When F⁻ attack on a TiF3-OTi(OH)3 cluster representing TiO2 with Ti–O bond rupture in aqueous medium (3 additional explicit water molecules, 1 M etchant, pathway in which the metal first binds the incoming group) is calculated with LC-ωPBE-D3(BJ)/SMD//B3LYP-D4 (remark: this method missed its lab check; includes the metal's uptake of water; the metal may hold too few waters; forms with a further bridge, which can be much lower, were left out), the ΔG(separated reactants → product complex) at 25 °C is -16.6 kJ/mol.